Relaxed structures from a DFT study of a W vacancy near the interface of amorphous HfO2 on monolayer WSe2

They can include metastable forms and reference structures, such as a clean host or a free molecule. Learned potentials proposed many of the starting structures, and made any amorphous part.

A periodic cell (H16Hf100O208Se64W31, charge -1, net moment 1 μB), relaxed in HSE06+D3(BJ):
419
Lattice="13.1978 11.4296 0 -13.1978 11.4296 0 0 0 20.1295" pbc="T T T"
Se 1.816 12.204 1.435
Se -4.532 6.397 1.55
Se -4.569 12.088 1.531
Se -1.32 12.125 1.53
Se -6.237 14.938 1.531
Se -2.914 14.966 1.532
Se 0.321 15.009 1.528
Se -2.855 3.505 1.585
Se 0.397 3.497 1.602
Se 3.654 3.475 1.613
Se 2.022 6.327 1.595
Se -1.222 6.364 1.572
Se 5.28 6.395 1.593
Se -6.193 9.249 1.566
Se -2.879 9.244 1.555
Se 0.417 9.25 1.577
Se -9.546 9.259 1.623
Se 10.301 9.262 1.611
Se -11.173 12.068 1.632
Se -7.891 12.099 1.604
Se 8.671 12.098 1.626
Se 11.97 12.09 1.621
Se 3.703 14.846 1.648
Se 7.026 14.939 1.583
Se -1.26 17.833 1.571
Se 2.033 17.8 1.605
Se 5.298 17.783 1.577
Se -4.569 17.856 1.55
Se 0.394 20.663 1.611
Se 6.972 9.309 1.664
Se 3.595 9.398 1.802
Se 5.244 12.056 1.899
W -6.186 5.441 3.194
W -2.876 5.433 3.209
W 3.659 5.387 3.244
W 2.07 8.222 3.224
W -7.862 8.291 3.202
W -4.536 8.305 3.2
W -1.243 8.275 3.214
W 8.644 8.302 3.247
W -6.2 11.152 3.211
W -2.932 11.153 3.203
W 0.299 11.188 3.201
W -7.859 14.006 3.236
W -4.564 13.999 3.172
W -1.297 14.02 3.198
W 1.899 13.982 3.18
W -6.21 16.84 3.175
W 3.663 16.816 3.235
W -2.92 16.864 3.192
W 0.356 16.864 3.231
W 2.027 2.539 3.277
W -1.239 2.563 3.269
W 0.376 5.406 3.255
W 5.336 8.276 3.296
W -12.799 11.123 3.291
W -9.515 11.137 3.283
W 10.329 11.155 3.275
W 5.456 14.017 3.322
W 8.692 14.023 3.25
W -1.26 19.71 3.252
W 2.037 19.701 3.267
W 7.085 11.184 3.357
Se 2.068 12.025 4.683
Se 5.35 6.319 4.839
Se -4.537 6.4 4.835
Se 0.424 9.265 4.843
Se 3.63 14.863 4.849
Se -6.17 14.956 4.832
Se -2.944 14.964 4.845
Se -4.571 17.788 4.84
Se 5.337 17.802 4.821
Se 0.389 3.522 4.926
Se 3.679 3.496 4.903
Se -2.877 3.563 4.899
Se -1.26 6.393 4.896
Se 2.025 6.353 4.904
Se -9.486 9.211 4.909
Se -6.198 9.237 4.852
Se -2.891 9.247 4.864
Se 3.748 9.15 4.948
Se 7.006 9.225 4.936
Se 10.3 9.231 4.916
Se -11.154 12.073 4.948
Se -7.821 12.111 4.901
Se -4.561 12.115 4.857
Se -1.314 12.125 4.867
Se 11.965 12.098 4.94
Se 0.328 14.958 4.879
Se 7.095 15.035 4.902
Se -1.293 17.796 4.889
Se 2.017 17.774 4.885
Se 0.39 20.635 4.928
Se 8.745 12.148 4.957
Se 5.518 12.211 5.125
H -7.35 6.603 7.044
H 2.88 5.779 7.1
H 5.822 6.686 7.063
H 2.862 17.177 7.107
O 5.415 14.886 7.241
H -4.721 7.031 7.312
O -7.741 14.879 7.265
H -4.706 18.483 7.332
H 0.383 0.346 7.549
H 0.397 11.763 7.479
O 3.546 6.11 7.711
O 0.138 10.856 7.692
O 3.543 17.525 7.689
O 0.154 22.276 7.704
O 0.948 2.071 7.778
O -2.238 2.543 7.793
O 0.966 13.545 7.753
O -2.21 13.92 7.829
O -7.039 6.274 7.897
O 6.142 6.333 7.902
Hf 5.97 13.126 7.948
O -4.807 7.715 7.985
O 8.41 7.731 8.011
Hf -7.232 13.174 8.096
O -10.386 9.407 8.199
O 2.812 9.387 8.212
O -9.169 12.409 8.281
O 4.029 12.4 8.27
O 7.973 12.775 8.409
O -0.118 5.023 8.508
O -5.227 12.788 8.454
O -0.104 16.475 8.485
Hf -0.519 3.139 8.614
O 1.041 7.669 8.552
Hf -0.499 14.602 8.605
O 1.056 19.094 8.559
Hf 4.999 4.724 8.723
Hf 5.003 16.109 8.736
O -1.266 8.627 8.902
O 6.032 11.141 8.897
O -7.166 11.169 8.934
O -1.253 20.057 8.92
O -2.525 6.383 9.021
O -2.515 17.82 9.041
O 3.181 3.803 9.134
Hf 2.99 7.529 9.12
Hf 0.648 9.65 9.095
Hf -10.798 13.329 9.094
Hf 2.41 13.332 9.064
Hf 3.025 18.962 9.09
Hf 0.676 21.071 9.104
O 3.164 15.253 9.178
Hf -3.197 8.243 9.298
O 5.004 8.531 9.346
O -8.165 8.576 9.276
Hf -9.113 10.497 9.283
Hf 4.081 10.495 9.267
Hf -3.279 13.448 9.348
Hf 9.897 13.459 9.303
Hf -3.184 19.683 9.331
Hf -6.385 7.47 9.47
Hf 6.833 7.499 9.494
Hf -0.467 6.684 9.556
O 5.833 14.311 9.641
O -4.428 15.171 9.62
O 8.765 15.172 9.587
Hf -0.454 18.122 9.56
O -3.34 11.209 9.719
O 9.854 11.231 9.678
O -7.371 14.356 9.699
O -5.096 9.188 9.834
O -11.084 11.408 9.835
O 2.106 11.415 9.798
O 8.122 9.207 9.869
Hf -5.392 11.22 9.872
Hf 7.788 11.242 9.859
O -1.399 1.343 10.152
O 0.857 2.938 10.226
O 4.07 6.038 10.222
O 0.816 14.314 10.226
O -6.714 16.937 10.193
O 6.521 16.859 10.209
O 4.2 17.605 10.16
O -1.912 3.63 10.332
O -1.487 12.754 10.304
O -1.901 15.066 10.315
Hf -3.29 5.172 10.582
O 1.64 6.246 10.612
O 2.233 9.05 10.631
Hf -3.271 16.613 10.602
O 1.7 17.636 10.612
O 2.264 20.459 10.629
O -4.407 7.027 10.707
O -4.384 18.475 10.742
O -0.16 10.574 10.907
O -0.153 21.992 10.914
Hf 2.377 4.364 11.001
Hf -5.897 14.749 11.035
Hf 7.262 14.758 10.991
Hf 2.317 15.729 11.036
O -4.832 12.873 11.091
O 8.352 12.881 11.051
O -9.999 13.582 11.12
O 3.172 13.557 11.118
O -0.087 8.01 11.197
O -2.717 8.974 11.207
O -0.054 19.424 11.195
O -2.694 20.431 11.235
O -8.879 10.762 11.345
O 4.307 10.769 11.33
Hf 11.164 11.151 11.257
O -1.646 6.067 11.382
Hf -2.057 11.086 11.353
O -1.626 17.495 11.4
O -6.805 7.845 11.558
O 6.388 7.852 11.593
O -6.117 10.491 11.687
O 7.067 10.501 11.691
Hf -0.549 2.655 11.773
Hf 1.672 10.987 11.816
Hf -0.6 14.034 11.805
Hf 5.224 6.075 11.903
Hf -11.532 10.946 11.853
Hf 5.246 17.5 11.89
O -4.375 4.339 12.096
Hf 1.71 7.736 12.126
Hf -4.741 8.735 12.055
Hf 8.459 8.781 12.088
O -4.364 15.79 12.118
Hf 1.751 19.131 12.128
O -6.925 13.328 12.292
O 6.283 13.329 12.296
O 0.888 4.22 12.387
O 3.757 4.699 12.402
Hf -8.827 12.704 12.416
Hf 4.38 12.702 12.403
O 0.832 15.603 12.388
O 3.751 16.147 12.351
O 3.814 7.812 12.464
O 6.296 15.844 12.549
O -6.873 15.874 12.529
O 3.843 19.237 12.478
Hf -7.901 9.363 12.603
Hf 5.276 9.377 12.606
O 0.739 12.651 12.646
O 11.216 12.722 12.595
O 0.73 1.218 12.659
Hf -1.5 7.63 12.658
Hf -1.48 19.077 12.664
O -1.947 12.634 12.773
O -3.827 10.654 12.883
O 9.359 10.652 12.905
Hf -5.571 11.948 13.12
Hf 7.634 11.947 13.136
O 1.344 9.492 13.168
O 1.379 20.866 13.179
O -1.4 3.693 13.329
O -10.27 11.591 13.335
O 2.931 11.597 13.325
O -1.491 15.121 13.303
O -3.453 8.028 13.495
O 0.45 18.408 13.538
O 0.443 7.048 13.578
O -7.601 11.287 13.618
O 5.58 11.289 13.618
O -3.451 19.515 13.552
O -6.027 8.917 13.685
O 7.14 8.949 13.72
O -1.291 9.498 13.676
O -4.653 13.686 13.783
O 8.592 13.66 13.785
O -1.214 20.866 13.767
Hf 7.858 15.632 13.918
Hf -5.353 15.665 13.936
O -9.523 13.894 13.983
O 3.679 13.907 13.958
Hf 0.033 5.023 14.136
O -5.2 6.199 14.108
O -1.753 6.172 14.149
O 5.224 6.31 14.079
Hf -0.052 16.433 14.097
O -5.23 17.661 14.142
O 5.277 17.743 14.059
Hf -2.636 2.374 14.21
O -1.797 17.627 14.152
Hf -2.691 13.812 14.27
Hf 4.279 4.344 14.429
Hf 1.862 12.97 14.443
Hf 4.332 15.776 14.394
Hf -11.343 12.949 14.458
O 2.695 5.582 14.628
O -8.339 8.988 14.628
O 4.796 9.002 14.639
O 2.772 17.011 14.61
Hf -2.96 10.02 14.779
Hf 10.297 9.952 14.79
O 0.614 14.506 14.812
O 0.672 3.109 14.852
O -3.6 4.229 15.138
Hf -6.528 7.533 15.086
Hf 6.605 7.556 15.095
Hf 0.339 9.426 15.055
O -5.516 11.359 15.106
O 7.641 11.459 15.137
O 10.537 11.985 15.099
O -6.962 15.292 15.075
O 6.268 15.283 15.093
Hf 0.394 20.763 15.146
Hf -3.438 6.474 15.158
O -3.605 15.688 15.155
Hf -3.468 17.918 15.2
Hf 3.486 7.287 15.271
O -3.01 12.068 15.314
Hf 3.563 18.71 15.26
O -11.987 11.24 15.449
O 1.225 11.248 15.435
Hf -7.563 10.73 15.563
Hf 5.596 10.769 15.578
O 2.022 8.567 15.779
O 2.222 20.092 15.778
O -3.029 8.341 15.932
O -1.271 10.326 16.014
O -2.985 19.724 16.02
O -1.718 2.6 16.094
O -1.736 14.014 16.12
O -0.089 16.566 16.101
O -0.055 5.173 16.163
O -1.233 21.587 16.189
O -5.221 6.847 16.446
O -7.954 7.098 16.422
O 5.17 7.122 16.433
O 2.279 2.065 16.476
O 4.223 3.959 16.53
O 7.922 6.937 16.468
O 2.255 13.523 16.455
O 4.236 15.39 16.51
O -6.504 9.362 16.602
O -0.017 19.269 16.647
O 6.608 9.412 16.659
O -7.121 12.564 16.651
O 6.034 12.567 16.714
O -9.169 11.078 16.814
O 3.986 11.099 16.825
Hf 0.222 3.207 16.912
O -0.343 8.015 16.86
Hf -4.897 12.198 16.938
O -5.075 14.276 16.877
O 8.102 14.283 16.92
Hf 0.21 14.64 16.883
O 9.553 10.641 16.95
Hf 11.409 11.99 17.041
Hf 8.218 12.201 17.023
O -2.987 5.805 17.078
O 2.933 6.603 17.1
Hf -7.01 14.802 17.066
Hf 6.178 14.834 17.096
O -3.097 17.257 17.146
O 3.01 18.003 17.085
Hf -3.125 3.698 17.248
O -3.583 10.592 17.174
Hf -1.826 11.996 17.152
Hf -3.117 15.157 17.302
Hf -11.257 11.564 17.403
Hf 1.915 11.602 17.407
O 0.066 1.17 17.58
O 0.058 12.619 17.591
Hf 1.64 8.004 17.847
Hf -2.386 8.892 17.793
Hf -0.763 17.616 17.819
Hf 1.755 19.424 17.823
Hf -0.849 6.098 17.913
O 9.944 13.06 17.915
Hf -2.626 20.427 17.889
O -3.248 13.107 18.014
O -6.766 16.574 18.015
Hf 3.203 3.092 18.08
Hf 3.19 14.576 18.064
O -1.303 15.578 18.136
O 6.466 16.569 18.059
O -1.315 4.073 18.167
Hf 4.689 6.471 18.247
Hf 4.769 17.903 18.244
Hf -5.009 6.436 18.33
O 1.368 9.956 18.282
O 1.402 15.231 18.326
Hf -5.092 17.842 18.325
O 1.392 21.358 18.273
O 1.412 3.745 18.373
Hf -8.113 11.92 18.426
O -5.886 11.478 18.543
Hf 5.023 11.958 18.466
O -4.323 8.373 18.605
Hf -6.103 9.428 18.558
Hf 6.927 9.418 18.636
O 7.286 11.456 18.62
O 8.772 8.412 18.686
O -1.451 10.529 18.702
O -7.978 13.997 18.655
O 5.197 14.026 18.679
O 11.507 10.651 18.766
O -10.083 12.543 18.785
O 3.081 12.598 18.769
O -1.837 18.949 18.814
O -4.178 4.577 18.935
O 0.77 6.607 18.889
O -1.962 7.378 18.93
O -6.708 7.49 18.922
H -0.507 10.414 18.899
O 0.814 18.056 18.867
O 6.398 7.466 18.953
O 3.538 8.045 18.999
O -4.253 15.995 18.955
O 3.658 19.502 18.958
O 3.611 4.943 19.145
H -0.79 21.948 19.084
H -9.035 8.903 19.169
O -7.923 10.084 19.169
O 5.162 10.121 19.224
O 3.632 16.397 19.151
H 2.692 5.245 19.252
H 3.987 8.872 19.286
H 2.723 16.729 19.254
H -4.765 15.417 19.529
H 8.506 15.44 19.518

A periodic cell (H16Hf100O208Se64W31, charge -2, net moment 2 μB), relaxed in HSE06+D3(BJ):
419
Lattice="13.1978 11.4296 0 -13.1978 11.4296 0 0 0 20.1295" pbc="T T T"
Se -4.527 6.408 1.54
Se -4.557 12.089 1.534
Se -1.303 12.13 1.546
Se 1.852 12.206 1.461
Se -6.231 14.926 1.528
Se -2.907 14.967 1.535
Se 0.332 15.007 1.544
Se -4.576 17.856 1.54
Se -2.854 3.519 1.572
Se 0.394 3.494 1.595
Se 3.652 3.461 1.609
Se 2.024 6.321 1.603
Se -1.213 6.379 1.576
Se 5.28 6.355 1.577
Se -9.548 9.264 1.619
Se -6.184 9.256 1.564
Se -2.864 9.254 1.559
Se 0.45 9.263 1.608
Se 6.952 9.315 1.649
Se 10.291 9.265 1.596
Se -11.176 12.065 1.627
Se -7.888 12.096 1.599
Se 8.678 12.115 1.59
Se 11.966 12.094 1.61
Se 3.693 14.892 1.636
Se 7.013 14.951 1.568
Se -1.266 17.835 1.568
Se 2.022 17.813 1.606
Se 5.298 17.799 1.572
Se 0.386 20.668 1.605
Se 3.623 9.343 1.805
Se 5.267 12.095 1.802
W -2.875 5.441 3.201
W 3.663 5.366 3.243
W -6.18 5.451 3.183
W -7.86 8.303 3.197
W -4.526 8.311 3.198
W -1.234 8.289 3.222
W 8.634 8.31 3.228
W -6.195 11.156 3.209
W -2.926 11.157 3.211
W 0.329 11.223 3.222
W -7.859 13.998 3.233
W -4.558 13.998 3.173
W -1.297 14.025 3.208
W 1.937 14.02 3.197
W 8.688 14.027 3.227
W -6.21 16.828 3.169
W 3.66 16.839 3.234
W -2.927 16.871 3.189
W 0.344 16.877 3.234
W -1.272 19.717 3.244
W 2.021 2.533 3.272
W -1.245 2.565 3.258
W 0.376 5.393 3.253
W 2.082 8.2 3.252
W 5.313 8.228 3.27
W -12.808 11.126 3.283
W -9.516 11.139 3.279
W 7.07 11.235 3.301
W 10.315 11.16 3.257
W 5.412 14.062 3.302
W 2.031 19.714 3.263
Se 2.101 12.028 4.677
Se 5.355 6.298 4.839
Se -4.535 6.403 4.829
Se -6.192 9.242 4.848
Se -6.168 14.949 4.828
Se -2.946 14.975 4.848
Se -4.582 17.804 4.831
Se 5.347 17.816 4.814
Se 0.38 3.511 4.922
Se 3.676 3.48 4.9
Se -2.888 3.566 4.883
Se 2.022 6.318 4.906
Se -1.258 6.395 4.891
Se -9.487 9.216 4.905
Se 10.279 9.241 4.901
Se -2.886 9.252 4.87
Se 0.442 9.268 4.855
Se 6.972 9.261 4.881
Se -11.161 12.07 4.942
Se -7.819 12.108 4.901
Se -4.559 12.118 4.859
Se -1.309 12.132 4.879
Se 11.949 12.1 4.926
Se 8.723 12.156 4.929
Se 3.636 14.914 4.867
Se 0.331 14.972 4.885
Se 7.083 15.033 4.877
Se -1.306 17.809 4.887
Se 2.007 17.793 4.883
Se 0.376 20.641 4.921
Se 3.741 9.061 4.997
Se 5.481 12.212 5.074
H 2.956 5.862 7.007
H -7.32 6.574 7.034
H 5.836 6.684 7.06
H 2.907 17.21 7.051
O 5.416 14.881 7.243
H -4.724 7.038 7.306
O -7.743 14.883 7.267
H -4.712 18.514 7.317
H 0.386 0.345 7.543
H 0.401 11.76 7.468
O 3.548 6.113 7.725
O 0.131 10.865 7.712
O 3.551 17.524 7.693
O 0.155 22.277 7.707
O 0.951 2.07 7.78
O -2.241 2.548 7.791
O 0.975 13.547 7.756
O -2.207 13.921 7.831
O -7.024 6.258 7.897
O 6.153 6.333 7.902
Hf 5.971 13.115 7.925
O -4.809 7.715 7.986
O 8.409 7.747 8.012
Hf -7.229 13.176 8.089
O -10.387 9.408 8.201
O 2.801 9.392 8.228
O -9.165 12.41 8.282
O 4.031 12.397 8.271
O 7.974 12.77 8.404
O -0.123 5.02 8.521
O -5.224 12.789 8.456
O -0.101 16.474 8.496
Hf -0.519 3.134 8.612
O 1.037 7.669 8.558
Hf -0.493 14.6 8.6
O 1.058 19.092 8.562
Hf 5.001 4.728 8.721
Hf 5.009 16.101 8.737
O -1.269 8.627 8.907
O 6.033 11.139 8.898
O -7.164 11.173 8.934
O -1.253 20.059 8.921
O -2.527 6.382 9.024
O -2.516 17.823 9.04
O 3.187 3.799 9.141
Hf 2.986 7.528 9.118
Hf 0.647 9.651 9.101
Hf -10.795 13.329 9.094
Hf 2.416 13.331 9.065
Hf 3.031 18.96 9.083
Hf 0.682 21.071 9.101
O 3.169 15.254 9.188
Hf -3.2 8.241 9.297
O 5.003 8.532 9.348
O -8.157 8.584 9.266
Hf -9.11 10.498 9.282
Hf 4.083 10.494 9.272
Hf -3.277 13.448 9.347
Hf 9.894 13.458 9.297
Hf -3.185 19.687 9.332
Hf -6.389 7.466 9.467
Hf 6.832 7.503 9.494
Hf -0.47 6.683 9.559
O 5.839 14.298 9.635
O -4.428 15.171 9.62
O 8.764 15.169 9.587
Hf -0.457 18.125 9.558
O -3.341 11.206 9.718
O 9.853 11.233 9.676
O -7.365 14.357 9.696
O -5.099 9.186 9.834
O -11.08 11.408 9.835
O 2.11 11.419 9.81
O 8.122 9.21 9.879
Hf -5.392 11.219 9.872
Hf 7.785 11.246 9.862
O -1.39 1.342 10.137
O 4.23 17.629 10.149
O 0.86 2.938 10.226
O 4.067 6.04 10.224
O 0.815 14.307 10.228
O 6.528 16.843 10.216
O -6.716 16.942 10.196
O -1.915 3.625 10.335
O -1.49 12.75 10.305
O -1.902 15.064 10.316
Hf -3.293 5.168 10.583
O 1.639 6.247 10.617
O 2.228 9.054 10.643
Hf -3.271 16.613 10.599
O 1.721 17.634 10.612
O 2.268 20.46 10.631
O -4.409 7.025 10.707
O -4.382 18.476 10.742
O -0.165 10.572 10.914
O -0.149 21.989 10.912
Hf 2.379 4.367 10.999
O 8.35 12.881 11.049
Hf -5.896 14.746 11.036
Hf 7.257 14.755 10.989
Hf 2.312 15.719 11.042
O -4.83 12.872 11.093
O -9.998 13.578 11.123
O 3.175 13.561 11.125
O -0.089 8.008 11.202
O -2.72 8.973 11.209
Hf 11.17 11.154 11.246
O -0.05 19.418 11.194
O -2.692 20.436 11.236
O -8.875 10.76 11.345
O 4.316 10.767 11.335
O -1.649 6.065 11.385
Hf -2.062 11.084 11.354
O -1.627 17.494 11.399
O -6.803 7.844 11.558
O 6.388 7.855 11.598
O -6.115 10.49 11.688
O 7.065 10.502 11.7
Hf -0.546 2.655 11.769
Hf 1.665 10.982 11.822
Hf -0.604 14.03 11.804
Hf 5.225 6.078 11.904
Hf -11.529 10.942 11.852
Hf 5.251 17.497 11.891
O -4.377 4.337 12.097
Hf 1.711 7.735 12.131
Hf -4.741 8.731 12.054
Hf 8.46 8.782 12.092
O -4.363 15.792 12.117
Hf 1.757 19.127 12.126
O -6.925 13.326 12.291
O 6.282 13.324 12.303
O 3.752 16.151 12.345
O 0.89 4.216 12.387
O 3.76 4.699 12.402
Hf -8.826 12.702 12.416
Hf 4.381 12.695 12.406
O 0.827 15.599 12.388
O 3.814 7.813 12.474
O -6.873 15.873 12.528
O 3.848 19.237 12.482
Hf -7.898 9.362 12.605
Hf 5.279 9.377 12.62
O 11.212 12.724 12.58
O 6.292 15.838 12.555
O 0.729 1.214 12.657
Hf -1.501 7.628 12.662
O 0.737 12.649 12.65
Hf -1.476 19.075 12.664
O -1.95 12.633 12.773
O 9.353 10.649 12.916
O -3.826 10.652 12.885
Hf -5.569 11.946 13.121
Hf 7.629 11.943 13.149
O 1.339 9.488 13.176
O 1.381 20.862 13.177
O -1.399 3.69 13.325
O -10.269 11.587 13.335
O 2.928 11.593 13.327
O -1.493 15.119 13.303
O -3.455 8.022 13.494
O 0.454 18.4 13.532
O -3.445 19.512 13.549
O 0.442 7.04 13.578
O -7.598 11.286 13.62
O 5.576 11.286 13.636
O -6.024 8.914 13.686
O 7.144 8.947 13.726
O -1.293 9.493 13.686
O -4.655 13.688 13.782
O 8.597 13.654 13.787
O -1.208 20.858 13.772
Hf 7.859 15.625 13.919
Hf -5.353 15.67 13.935
O -9.522 13.892 13.982
O 3.678 13.905 13.957
Hf 0.032 5.019 14.135
O -5.201 6.192 14.112
O 5.23 6.311 14.081
Hf -0.053 16.43 14.097
O -5.228 17.664 14.143
O 5.282 17.741 14.06
Hf -2.632 2.369 14.205
O -1.755 6.167 14.151
O -1.795 17.626 14.152
Hf -2.693 13.812 14.27
Hf 4.282 4.341 14.429
Hf 1.862 12.967 14.448
Hf 4.339 15.771 14.392
Hf -11.343 12.947 14.457
O 2.699 5.579 14.626
O -8.334 8.987 14.63
O 2.778 17.006 14.607
O 4.8 9 14.652
O 0.669 3.104 14.85
Hf 10.302 9.948 14.789
Hf -2.964 10.02 14.785
O 0.614 14.502 14.811
O -3.6 4.225 15.138
Hf -6.525 7.533 15.091
Hf 6.609 7.557 15.108
Hf 0.338 9.424 15.066
O -5.512 11.358 15.105
O 10.577 11.976 15.079
O -6.959 15.293 15.076
O 6.272 15.274 15.095
Hf 0.398 20.758 15.15
Hf -3.439 6.47 15.16
O 7.633 11.473 15.152
O -3.606 15.689 15.155
Hf -3.465 17.917 15.202
Hf 3.49 7.282 15.274
O -3.006 12.068 15.312
Hf 3.568 18.706 15.258
O -11.988 11.239 15.447
O 1.227 11.246 15.441
Hf -7.56 10.728 15.567
Hf 5.592 10.77 15.604
O 2.024 8.562 15.777
O 2.229 20.09 15.772
O -3.03 8.338 15.933
O -1.274 10.324 16.021
O -2.996 19.725 16.022
O -1.721 2.598 16.092
O -1.737 14.014 16.118
O -0.089 16.561 16.099
O -0.055 5.169 16.161
O -1.229 21.573 16.201
O -5.217 6.847 16.449
O -7.95 7.1 16.424
O 5.171 7.112 16.438
O 2.279 2.063 16.473
O 4.224 3.954 16.528
O 7.923 6.917 16.475
O 2.255 13.522 16.457
O 4.238 15.387 16.506
O -6.5 9.364 16.607
O -0.006 19.256 16.632
O 6.609 9.409 16.673
O -7.118 12.562 16.651
O 6.034 12.563 16.749
O -9.167 11.078 16.813
O 3.985 11.104 16.843
Hf 0.22 3.203 16.911
O -0.343 8.014 16.853
O 9.556 10.648 16.929
Hf -4.896 12.198 16.94
O -5.074 14.276 16.875
O 8.1 14.279 16.925
Hf 0.213 14.636 16.884
Hf 11.41 11.987 17.033
Hf 8.212 12.198 17.043
O -2.986 5.8 17.076
O 2.932 6.595 17.097
Hf -7.009 14.801 17.068
Hf 6.178 14.836 17.102
O -3.075 17.256 17.141
O 3.015 18 17.081
Hf -3.128 3.695 17.248
O -3.585 10.591 17.165
Hf -1.823 11.998 17.154
Hf -3.113 15.159 17.302
Hf -11.257 11.561 17.401
Hf 1.925 11.601 17.416
O 0.065 1.166 17.578
O 0.058 12.619 17.591
Hf 1.641 7.999 17.847
Hf -2.384 8.893 17.793
Hf -0.764 17.613 17.814
Hf 1.756 19.417 17.818
Hf -0.85 6.093 17.91
O 9.946 13.057 17.911
Hf -2.637 20.43 17.892
O -3.249 13.106 18.012
O -6.771 16.568 18.023
Hf 3.202 3.089 18.08
Hf 3.191 14.582 18.066
O -1.301 15.572 18.136
O 6.468 16.575 18.057
O -1.316 4.068 18.165
Hf 4.771 17.907 18.249
Hf -5.006 6.438 18.336
Hf 4.684 6.464 18.253
O 1.368 9.952 18.273
O 1.403 15.241 18.318
Hf -5.102 17.84 18.339
O 1.392 21.352 18.26
O 1.409 3.739 18.37
Hf -8.112 11.92 18.429
O -5.884 11.481 18.546
Hf 5.028 11.971 18.515
O -4.319 8.376 18.602
Hf -6.099 9.431 18.567
O 7.295 11.447 18.644
O 8.766 8.408 18.684
Hf 6.914 9.416 18.664
O -1.463 10.534 18.706
O -7.979 13.996 18.653
O 5.193 14.046 18.687
O 11.479 10.662 18.768
O -10.084 12.54 18.783
O 3.081 12.609 18.776
O -1.824 18.962 18.804
O -4.179 4.576 18.932
O 0.769 6.6 18.882
O -1.963 7.375 18.922
O -6.705 7.493 18.921
H -0.525 10.427 18.933
O -4.251 15.996 18.949
O 0.814 18.052 18.86
O 3.657 19.508 18.949
O 6.392 7.458 18.958
O 3.53 8.036 18.989
O 3.605 4.934 19.143
O 3.63 16.406 19.145
H -0.831 21.966 19.123
H -9.039 8.909 19.165
O -7.924 10.083 19.165
O 5.149 10.113 19.217
H 2.688 5.236 19.266
H 3.962 8.856 19.316
H 2.721 16.738 19.255
H -4.744 15.418 19.541
H 8.514 15.447 19.531
